Computed values

- ScLiCs2Cl6 (space group #166), lithium vacancy: r2SCAN+rVV10 with HSE06 band edges (remark: further charges may be stable) transition level above valence band (0/-1) 1.43 eV, transition level below conduction band (0/-1) 3.98 eV
- Bi3Sc4Te (space group #65), (110) surface, terminated by a half-occupied layer of BiTe, with 2 Sc beneath: r2SCAN+rVV10 work function 4.57 eV